Computed values

crystal, symmetry, system, functional, result
Sn3Pt4Ti4Si, "Amm2, orthorhombic", -, DD-RSH-CAM, computed direct band gap 1.083 eV
CrPbF6, "R-3, rhombohedral", -, r²SCAN, bulk modulus 17 GPa
lutetium niobate, "F-43m, cubic", -, HSE06, bulk modulus 72 GPa
AlMo5, Cmmm, -, HSE06, "density of states N(E) averaged over approximately EF ± 0.2 eV 0.685 states/eV per atom; Voigt–Reuss–Hill shear modulus 108.5 GPa; modulus of elasticity (Hill average) 283.7 GPa; Poisson's ratio (Hill) 0.307; longitudinal wave velocity of the polycrystalline aggregate 6.516 km/s; speed of sound (shear waves, polycrystal) 3.437 km/s"
SrLi2GeS2Se2, C2, +1% biaxial strain in the (001) plane, HSE06, computed direct band gap 2.612 eV
TiRu, "R-3m, rhombohedral", -, PBEsol, bulk modulus 234 GPa
V2ScLuO8, "I-4m2, tetragonal", -, r²SCAN, lowest optical phonon frequency at Γ (imaginary shown as negative) 96.34 1/cm
BaSbAs, "Amm2, orthorhombic", at 3 GPa, HSE06, computed electronic band gap 0.00 eV
AgNiCo, "Imm2, orthorhombic", on the lattice of CoNiCu, HSE06, density of states N(E) averaged over approximately EF ± 0.2 eV 0.328 states/eV per atom; spin polarization near the Fermi level -38.40 %; largest on-site spin moment 2.224 μB
Ga5AlPAs5, P3m1, -, r²SCAN+SOC, volume 22.3 Å^3/atom
Ba2NF, "R-3m, rhombohedral", at 4 GPa, r²SCAN, a-axis length 3.923 Å; unit-cell edge length c 19.34 Å; crystallographic density Dx 5.947 g/cc; average nearest-neighbor distance ⟨dNN⟩ 2.746 Å; min. F–1NN distance 2.852 Å; distance from F to its farthest first-shell neighbor 2.852 Å
zinc oxide, -, +1.2% biaxial strain in the (10-10) plane, PBEsol, total energy per atom referenced to zero strain 1.963 meV/atom; mean biaxial stress (tension positive) 2.240 GPa